{"compound": "4H-SiC", "space_group": "P6₃mc, No. 186", "system": "C-Mg pair (C_Si–Mg_Si), 4H polytype, charge 0, spin 1, on the hexagonal site of Si and the quasi-cubic site of Si, about C1 symmetry, nucleus: Mg with 4 C at 2.09 to 2.21 Å, part of the defect, 3.12 Å from the atom with the most spin", "method": "DFT-HSE06", "remark": "the ground state is unsure", "²⁵Mg nuclear quadrupole coupling constant [MHz]": -10.2, "quadrupolar asymmetry parameter η_Q": 0.72, "Voronoi spin population of the atom [electrons]": 0.052, "s-projected spin magnetization within the atom's PAW sphere [electrons]": -0.004, "N_p↑ − N_p↓ in the atom's PAW sphere [electrons]": 0.017, "d-projected spin magnetization within the atom's PAW sphere [electrons]": 0.007}
{"compound": "H₃O⁺-driven hydrolytic Si–C bond breaking in aqueous solution for SiF₃–C₂H₅, a cluster model of an unexposed or plasma-treated low-k film", "system": "associative pathway, 3 additional explicit waters, etchant concentration 1 mol/L", "method": "LC-ωPBE-D3(BJ)/SMD//B3LYP-D4", "remark": "this method missed its lab check; in ωB97M-V/SMD it lies below a neighboring minimum, so is no barrier from that side; probably too high, as the hydronium must stay beside the bond", "first transition-state free energy referenced to the reactants at infinite separation (silicon–oxygen bond formation, 25 °C) [kJ mol⁻¹]": 70.8}
{"compound": "ferroelectric orthorhombic HfO₂", "system": "O self-interstitial, spin magnetic moments of 1 and 0 μB in charge states -1 and -2, respectively", "method": "DFT-r2SCAN", "remark": "one charge is never the lowest (negative U); such energies were too low in their lab check", "photon energy of vertical emission on electron capture at charge -1, if radiative [eV]": 2.15, "optical ionization energy (vertical) for hole detrapping from charge -1 [eV]": 2.79}
{"compound": "2H-AlN", "system": "Pt on the Al site, charge -2, spin 1/2, about C1 symmetry, nucleus: N with 4 Al at 1.88 to 1.91 Å, 3.21 Å from the atom with the most spin", "method": "DD-PBE0 on HSE06 geometries", "a_iso(¹⁴N) [MHz]": 6.83, "¹⁴N anisotropic hyperfine constant b (A∥ = a + 2b) [MHz]": 1.04, "Voronoi spin population of the atom [electrons]": 0.022}
{"compound": "OH on S's site in free-standing monolayer PdS2 (pentagonal)", "method": "rev-vdW-DF2", "remark": "not checked against measurements", "formation energy when neutral (from O2 gas, H2 gas and α-S) [eV]": -0.34}
{"compound": "monoclinic ZrO₂", "system": "Cl-vacancy pair (Cl_O–V_O), charge 0, spin 1/2, on the O site with 3 Zr at a mean 2.09 Å and the O site with 3 Zr at a mean 2.09 Å, about C1 symmetry, nucleus: Cl with 4 Zr at 2.42 to 3.11 Å and 2 O at 2.69 to 2.71 Å, part of the defect, 2.42 Å from the atom with the most spin", "method": "DFT-HSE06", "remark": "the isotropic part lacks core polarization; in a test radical the isotropic part was over 25% off the all-electron value", "³⁵Cl isotropic hyperfine coupling constant [MHz]": -2.15, "³⁵Cl dipolar hyperfine constant T (A∥ = a_iso + 2T) [MHz]": 1.60}
{"compound": "pristine ruthenium (0001) substrate", "system": "surface Ru atom (bonded to 9 Ru, and to Cl and Al of the adsorbate; level with the adsorbate-free surface's top heavy atom; one of 2 alike) beside intact adsorbed AlMeCl2, adsorption density 0.99 nm⁻²", "method": "r²SCAN on r²SCAN+rVV10 geometries", "remark": "at best metastable, as a reacted form is lower", "ground-state Bader charge of Ru [e]": 0.03, "final-state Bader charge of Ru, including the core-hole charge [e]": -0.24}
{"compound": "ScF₃(100) surface at a six-coordinate site", "system": "reaction Sc(HCOO)* + F* + HCOOH(g) → Sc(HCOO)2* + HF(g) at a top Sc atom (originally bonded to 6 F), simulation cell with a 1.62 nm² cross-section parallel to the surface", "method": "RPBE//r²SCAN+rVV10", "remark": "not checked against measurements", "ligand uptake energy (negative = exothermic) [eV]": 0.64}
{"compound": "(2×1)-reconstructed Ge(100) surface with each dimer atom capped by a single H", "system": "etch step (*Ge)2(*GeH)Ge(OH) + H2O(g) + NH3(g) → (*Ge)2Ge(OH)2 + *GeH2 + NH3(g) (H2O breaking the Ge-Ge dimer bond, with NH3 as the proton's relay), computational cell spanning 1.28 nm² in the surface plane", "method": "r²SCAN+rVV10", "remark": "other bonds change too", "zero-point contribution to ΔE_rxn from separated reactants to separated products [eV]": -0.01}
{"compound": "Ga-Zn-O in the amorphous phase (Ga:Zn at. ratio 1:1)", "system": "O atom (bonded to 2 Ga and 1 Zn at 1.83 to 2.02 Å), melt-quench model no. 7, without defects", "method": "HSE06 on r²SCAN geometries", "remark": "such values missed their lab check; a learned potential made the glass", "¹⁷O NMR quadrupolar coupling parameter C_Q [MHz]": 2.72}
{"compound": "reaction dmap* → CH3N(CH3)CH2C(CH3)O* + H* on Ni-terminated δ-Ni2Si(100) (axes b < a < c) precovered with 15.3 Si per nm²", "system": "1.05 nm² cell, dmap: 1-dimethylamino-2-propoxide", "method": "rev-vdW-DF2", "remark": "this method missed its lab check on clean surfaces' barriers; a structure isn't fully relaxed", "forward barrier E_a,fwd, referenced to the adsorbed reactant [eV]": 2.04, "change in apparent activation energy relative to the clean surface, both measured from the gas phase [eV]": 0.92}
{"compound": "HCOOH* → HCO* + OH* on PF₃-precovered Mo(110) (3.6 PF₃/nm²)", "system": "1.12 nm² of surface per periodic cell", "method": "harmonic transition-state theory on rev-vdW-DF2", "remark": "this method missed its lab check on clean surfaces' barriers", "log10 k_fwd (s⁻¹) at 200 °C": 10.9, "log10 k_fwd (s⁻¹) at 300 °C": 11.3, "log10 k_fwd (s⁻¹) at 400 °C": 11.7, "log10 of the reverse rate constant in s⁻¹ at 300 °C, per site at unit coverages": -3.1}